First-principles data

| compound | symmetry | case | theory | remark | result |
|---|---|---|---|---|---|
| cubic BaCaHfZrO6 | F-43m | lattice parameters set to SrCaHfZrO6 values | DFT (PBEsol) | doubtful | mh* (harmonic average over directions) 1.216 m_e |
| Nb2CO | P-6m2 | +4.5% shear strain between [11-20] and [1-100] | DFT (PBE) | - | mean nearest-neighbor separation 2.234 Å; shortest O–neighbor distance in the first coordination shell 2.281 Å; largest O–ligand distance in the first coordination shell 2.323 Å |